Simulation summary

Formula	Symmetry	Case	Theory	Mean atomic volume [Å³ per atom]
cubic Hg2Pt2O7	Fd-3m	+1% uniaxial strain along [001]	PET-OMAD-S (machine-learned potential)	11.9
tetragonal NbZrPbBaO6	P4mm	at 5 GPa	PET-MAD-S 1.6 (machine-learned potential)	13.7